First-principles data

At the r2SCAN+rVV10 level, AlNSBr3 (P21/c, No. 14) shows an occupation n_4p per Br atom of 5.4 and an occupied Br 4p band centre relative to the VBM of -1.42 eV.
At the r2SCAN level, Y6Al2CO (Fm-3m, No. 225) shows an occupation n_4d per Y atom of 2.0, a mean energy of the filled yttrium 4d states measured from the Fermi level of -2.22 eV, an occupation n_3p per Al atom of 2.5, a mean energy of the filled aluminum 3p states measured from the Fermi level of -1.72 eV, an occupation n_2p per C atom of 3.3 and a mean energy of the filled carbon 2p states measured from the Fermi level of -2.66 eV.
According to r2SCAN, ZrRhAs (Pnma) has an occupation n_4p per As atom of 3.6 and a mean energy of the filled arsenic 4p states measured from the Fermi level of -4.71 eV.
According to r2SCAN, NaGe(CO3)(PO4) (P21/m) has an occupation n_3p per P atom of 1.1, an occupied P 3p band centre relative to the VBM of -5.57 eV, an occupation n_2p per O atom of 4.9 and an occupied O 2p band centre relative to the VBM of -2.90 eV.
At the r2SCAN+rVV10 level, BaZnMnTe3 (Cmcm) shows an occupation n_5s per Te atom of 1.9, an occupied Te 5s band centre relative to the VBM of -10.88 eV, an occupation n_5p per Te atom of 5.1 and an occupied Te 5p band centre relative to the VBM of -2.33 eV.
At the r2SCAN+rVV10 level, Sb2S3 (C2/m) shows an occupation n_5s per Sb atom of 1.8, an occupied Sb 5s band centre relative to the VBM of -8.31 eV, an occupation n_5p per Sb atom of 2.4, an occupation n_3p per S atom of 4.6 and an occupied S 3p band centre relative to the VBM of -2.71 eV.
According to r2SCAN+rVV10, TcI2F2 (Immm, No. 71) has an occupation n_4d per Tc atom of 5.3, an occupied Tc 4d band centre relative to the VBM of -3.23 eV, an occupation n_5p per I atom of 4.9, an occupied I 5p band centre relative to the VBM of -2.68 eV, an occupation n_2p per F atom of 5.6 and an occupied F 2p band centre relative to the VBM of -4.22 eV.
At the r2SCAN level, intermetallic LaPtAl3 (Pnma, No. 62) shows an occupation n_3p per Al atom of 2.1 and a mean energy of the filled aluminum 3p states measured from the Fermi level of -3.19 eV.
At the r2SCAN+rVV10 level, C28H24HgN2O2S2 (P-1) shows an occupation n_2p per C atom of 2.8, an occupied C 2p band centre relative to the VBM of -4.88 eV, an occupation n_2p per O atom of 4.7, an occupied O 2p band centre relative to the VBM of -3.47 eV, an occupation n_3p per S atom of 4.4 and an occupied S 3p band centre relative to the VBM of -2.03 eV.
According to r2SCAN, intermetallic Zr3Pd2In3 (P-62m, No. 189) has an occupation n_4d per Zr atom of 3.0, a mean energy of the filled zirconium 4d states measured from the Fermi level of -2.26 eV, an occupation n_4d per Pd atom of 9.1, a mean energy of the filled palladium 4d states measured from the Fermi level of -4.06 eV, an occupation n_5s per In atom of 1.1 and a mean energy of the filled indium 5s states measured from the Fermi level of -6.00 eV.
At the r2SCAN+rVV10 level, Cs4CrS4 (P42/nmc) shows an occupation n_5p per Cs atom of 6.0, an occupied Cs 5p band centre relative to the VBM of -8.68 eV, an occupation n_3d per Cr atom of 4.8, an occupied Cr 3d band centre relative to the VBM of -2.43 eV, an occupation n_3p per S atom of 5.0 and an occupied S 3p band centre relative to the VBM of -1.96 eV.
At the r2SCAN+rVV10 level, C11H9N3O (P-1, No. 2) shows an occupation n_2p per N atom of 3.5 and an occupied N 2p band centre relative to the VBM of -4.55 eV.